Calculations on T′-La2PdO4 (I4/mmm) with vdW-DF2 yield a density of states within about 0.2 eV of the Fermi level of 0.526 states/eV per atom.